Formula, System, Functional, Remark, Result
the reaction HCOOH* → COOH* + H* on Ru(0001) precovered with 11.8 F per nm², 1.02 nm² cell, harmonic transition-state theory on RPBE//rev-vdW-DF2, any barrier to entering the layer is left out, "log10 of the reactive sticking coefficient at 300 °C, neglecting site blocking by the layer -17.2"
reaction Rh(acac)(cod)* → Rh(cyclo[CH2CH2CHCHCH2CHCHCH])(acac)* + H* on Rh(111) precovered with 23.5 B per nm², "1.57 nm² cell, acac: acetylacetonate, cod: 1,5-cyclooctadiene", harmonic transition-state theory on r2SCAN+rVV10//rev-vdW-DF2, "the same calculation in rev-vdW-DF2 missed its lab check on clean surfaces' barriers; the layer has a lower arrangement that the search missed; the surface itself rearranges; the search may have missed a lower arrangement of the layer; the slab's lower magnetic state isn't used; may be too fast, as any rise to the separated fragments isn't counted", log10 of the reactive sticking probability at 300 °C 0.0
decomposition of (CH3)3CNH2* to CH3C(CH2)(CH3)NH2* + H* on the (110) surface of molybdenum precovered with ethylbenzene at 1.7 molecules per square nanometer, "1.75 nm² cell, PhEt: ethylbenzene", harmonic transition-state theory on RPBE//rev-vdW-DF2, "the layer rearranges into a higher form than its reference, and a lower one may exist; the search may have missed a lower arrangement of the layer; any barrier to entering the layer is left out; may be too fast, as any rise to the separated fragments isn't counted", "log10 of the reactive sticking coefficient at 300 °C, neglecting site blocking by the layer -16.9"
Si2Cl6* → SiCl2SiCl3* + Cl* on the Si-terminated CoSi2(111) surface with 3.4 acac/nm² preadsorbed, "1.49 nm² cell, acac: acetylacetonate", harmonic transition-state theory on optB88-vdW//rev-vdW-DF2, "the same calculation in rev-vdW-DF2 missed its lab check on clean surfaces' barriers; the layer has a lower arrangement that the search missed; counts from the reactant's rearranged layer; the top may be too high, as its layer is in a higher form than the reactant's; the barrier may be too low, as DFT didn't follow the whole path; may be too fast, as any rise to the separated fragments isn't counted", "log10 of the reactive sticking coefficient at 300 °C, neglecting site blocking by the layer -2.9"
"Al(CH3)2Cl(ads) → Al(CH3)2(ads) + Cl(ads) on Al-terminated RuAl(100), PF3-precovered at 1.9 nm⁻²", slab area 1.07 × 10⁻¹⁴ cm² per cell, harmonic transition-state theory on r2SCAN+rVV10//rev-vdW-DF2, "the same calculation in rev-vdW-DF2 missed its lab check on clean surfaces' barriers; may be too fast, as any rise to the separated fragments isn't counted", "log10 of the reactive sticking coefficient at 300 °C, neglecting site blocking by the layer 0.0"
reaction Ni(EtCp)2* → Ni(cyclo[C(CHCH3)CHCHCHCH])(EtCp)* + H* on Ni/Si-terminated NiSi(111) precovered with 2.6 H per nm², slab area 1.54 × 10⁻¹⁴ cm² per cell, harmonic transition-state theory on rev-vdW-DF2, "this method missed its lab check on clean surfaces' barriers; any barrier to entering the layer is left out; may be too fast, as any rise to the separated fragments isn't counted", "log10 of the reactive sticking coefficient at 300 °C, neglecting site blocking by the layer 0.0"
"transfer of one hydrogen atom from Si3H8* to the surface, leaving SiH3SiHSiH3*, on CoSi(100) (Co/Si-terminated, 3.4 preadsorbed CO/nm²)", slab area 1.17 × 10⁻¹⁴ cm² per cell, harmonic transition-state theory on RPBE//rev-vdW-DF2, "the barrier may be too low, as DFT didn't follow the whole path", "log10 of the reactive sticking coefficient at 300 °C, neglecting site blocking by the layer 0.0"
the reaction Ir(MeCp)(cod)* → Ir(MeCp)* + cod* on Ir(211) precovered with 1.1 (MeCp) per nm², "1.82 nm² cell, cod: 1,5-cyclooctadiene", harmonic transition-state theory on optB88-vdW//rev-vdW-DF2, "the same calculation in rev-vdW-DF2 missed its lab check on clean surfaces' barriers; DFT didn't follow the whole path; may be too fast, as any rise to the separated fragments isn't counted", "log10 of the reactive sticking coefficient at 300 °C, neglecting site blocking by the layer 0.0"
reaction Ni(Me-amd)2* → Ni(CH3NC(CH3)NCH2)(Me-amd)* + H* on Al/Ni-terminated NiAl(110) precovered with 5.5 C2H5 per nm², "1.64 nm² cell, Me-amd: N,N'-dimethylacetamidinate", harmonic transition-state theory on RPBE//rev-vdW-DF2, "the barrier may be far too high, as the path may not begin at the reactant's lowest pose; counts from the reactant's rearranged layer; the top may be too high, as its layer is in a higher form than the reactant's; the search may have missed a lower arrangement of the layer; getting through the layer probably has a higher barrier; may be too fast, as any rise to the separated fragments isn't counted", "log10 of the reactive sticking coefficient at 300 °C, neglecting site blocking by the layer -56.1"
reaction IrCl(CO)3* → IrCl(CO)2* + CO* on Si-terminated IrSi(011) (axes b < a < c) precovered with 7.6 Si per nm², slab area 1.57 × 10⁻¹⁴ cm² per cell, harmonic transition-state theory on RPBE//rev-vdW-DF2, "only an estimate, as no saddle converged; may be too fast, as any rise to the separated fragments isn't counted", log10 of the reactive sticking probability at 300 °C 0.0
reaction AlH3(N(CH3)3)* → AlH2(N(CH3)3)* + H* on Al-terminated θ-CuAl2(001) precovered with 6.2 I per nm², slab area 1.46 × 10⁻¹⁴ cm² per cell, harmonic transition-state theory on RPBE//rev-vdW-DF2, "any barrier to entering the layer is left out; may be too fast, as any rise to the separated fragments isn't counted", "log10 of the reactive sticking coefficient at 300 °C, neglecting site blocking by the layer -14.1"
the reaction SiHI3* → SiHI2* + I* on Si-terminated HfSi(210) (axes b < c < a), -, harmonic transition-state theory on r2SCAN+rVV10//rev-vdW-DF2, the same calculation in rev-vdW-DF2 missed its lab check on barriers; it probably has a faster way to split; further bonds break past the saddle, log10 of the reactive sticking probability at 300 °C 0.0
reaction ScCp2Cl* → ScCpCl* + (Cp)* on Al/Sc-terminated Al3Sc(111) precovered with 2.5 (Cp) per nm², slab area 2.03 × 10⁻¹⁴ cm² per cell, harmonic transition-state theory on optB88-vdW//rev-vdW-DF2, "the same calculation in rev-vdW-DF2 missed its lab check on clean surfaces' barriers; the path may rise further; a lower path may have been missed; only an estimate, as no saddle converged; may be too fast, as any rise to the separated fragments isn't counted; DFT didn't follow the whole path", "log10 of the reactive sticking coefficient at 300 °C, neglecting site blocking by the layer -5.0"
reaction NiCp(NO)* → Ni(Cp)* + NO* on Ni-terminated δ-Ni2Si(100) (axes b < a < c) precovered with 2.9 N(CH3)2 per nm², slab area 1.05 × 10⁻¹⁴ cm² per cell, harmonic transition-state theory on RPBE//rev-vdW-DF2, "the barrier may be too high, as the path starts above the reactants' lowest state; the layer rearranges into a higher form than its reference, and a lower one may exist; may be too fast, as any rise to the separated fragments isn't counted", "log10 of the reactive sticking coefficient at 300 °C, neglecting site blocking by the layer -13.2"
reaction SiH3CH3* → CH3* + SiH3* on Si-terminated PtSi(011) (axes b < a < c) precovered with 17.7 Pt per nm², slab area 1.58 × 10⁻¹⁴ cm² per cell, harmonic transition-state theory on rev-vdW-DF2, "this method missed its lab check on clean surfaces' barriers; only an estimate, as no saddle converged", log10 of the reactive sticking probability at 300 °C -5.4
decomposition of Si3H8* to SiH3SiH2SiH2* + H* over silicon-terminated tetragonal MoSi2(112) with preadsorbed iodine (5.6 atoms/nm²), slab area 1.24 × 10⁻¹⁴ cm² per cell, harmonic transition-state theory on optB88-vdW//rev-vdW-DF2, "the same calculation in rev-vdW-DF2 missed its lab check on clean surfaces' barriers; the barrier may be far too high, as the path may not begin at the reactant's lowest pose; the surface itself rearranges; the layer rearranges into a higher form than its reference, and a lower one may exist; the search may have missed a lower arrangement of the layer", "log10 of the reactive sticking coefficient at 300 °C, neglecting site blocking by the layer -10.4"
"Si3H8(ads) → SiH3SiHSiH3(ads) + H(ads) on NbSi2(10-12) (Si termination, Cl precoverage 9.1 nm⁻²)", slab area 1.53 × 10⁻¹⁴ cm² per cell, harmonic transition-state theory on r2SCAN+rVV10//rev-vdW-DF2, "the same calculation in rev-vdW-DF2 missed its lab check on clean surfaces' barriers; the layer has a lower arrangement that the search missed; the barrier may be too high, as the path starts above the reactants' lowest state; the surface itself rearranges; the layer rearranges into a higher form than its reference, and a lower one may exist; the search may have missed a lower arrangement of the layer; may include a further rebuilding of the surface", "log10 of the reactive sticking coefficient at 300 °C, neglecting site blocking by the layer -19.8"
reaction SiCl4* → SiCl3* + Cl* on Si-terminated C54-TiSi2(111) precovered with 3.3 (Cp) per nm², slab area 1.82 × 10⁻¹⁴ cm² per cell, harmonic transition-state theory on RPBE//rev-vdW-DF2, "may be too fast, as any rise to the separated fragments isn't counted", "log10 of the reactive sticking coefficient at 300 °C, neglecting site blocking by the layer -22.4"
the reaction SiCl2* → SiCl* + Cl* on Si-terminated Mo3Si(110) precovered with 8.9 C per nm², 1.35 nm² cell, harmonic transition-state theory on optB88-vdW//rev-vdW-DF2, the same calculation in rev-vdW-DF2 missed its lab check on clean surfaces' barriers; the saddle has no imaginary mode on a rigid slab; the surface itself rearranges; may include a further rebuilding of the surface; any barrier to entering the layer is left out, "log10 of the reactive sticking coefficient at 300 °C, neglecting site blocking by the layer 0.0"
"SiHCl3* dissociation to SiHCl2* + Cl* on the Si-terminated (011) surface of MnP-type RhSi, axes ordered b < a < c, with a precoverage of 12.6 Si per nm²", slab area 1.58 × 10⁻¹⁴ cm² per cell, harmonic transition-state theory on RPBE//rev-vdW-DF2, the search may have missed a lower arrangement of the layer; the saddle is mainly another motion than the bond's breaking, log10 of the reactive sticking probability at 300 °C -12.7
elementary step WO2Cl2* → WOCl2* + O* on Si-terminated WSi2(112) (tetragonal phase) at an initial O* coverage of 12.1 nm⁻², slab area 1.24 × 10⁻¹⁴ cm² per cell, harmonic transition-state theory on optB88-vdW//rev-vdW-DF2, "the same calculation in rev-vdW-DF2 missed its lab check on clean surfaces' barriers; the barrier may be far too high, as the path may not begin at the reactant's lowest pose; the surface itself rearranges; the layer rearranges into a higher form than its reference, and a lower one may exist; may include a further rebuilding of the surface; only an estimate, as no saddle converged; may be too fast, as any rise to the separated fragments isn't counted", "log10 of the reactive sticking coefficient at 300 °C, neglecting site blocking by the layer 0.0"
SiH3N(CH3)2* → SiH2N(CH3)2* + H* on Ru/Si-terminated CsCl-type RuSi(110) with 7.2 Cl/nm² preadsorbed, slab area 0.97 × 10⁻¹⁴ cm² per cell, harmonic transition-state theory on RPBE//rev-vdW-DF2, "the barrier may be too high, as the path starts above the reactants' lowest state; the surface itself rearranges; the layer rearranges into a higher form than its reference, and a lower one may exist; may be too fast, as any rise to the separated fragments isn't counted", "log10 of the reactive sticking coefficient at 300 °C, neglecting site blocking by the layer -12.4"
SiH3Br* → SiH2Br* + H* on the Sc/Si-terminated ScSi(010) surface (lattice constants c < a < b), -, harmonic transition-state theory on rev-vdW-DF2, this method missed its lab check on barriers; it probably has a faster way to split; no saddle was found on the path, log10 of the reactive sticking probability at 300 °C 0.0